Calculated properties

Task: estimate the SCAN result for platinum(IV) selenide (P6_3/mmc) (remark: doubtful: it includes the strain energy of another functional's geometry).
Answer: energy difference ΔE with respect to the P21/c phase 345.0 meV atom⁻¹